WC run on Ti-Al compound TiAl4 [C2/m, No. 12], (100) surface plane, film thickness 10.9 Å (remark: doubtful: it includes the strain energy of another functional's geometry) finished: γ_surf = 1.5 J m⁻²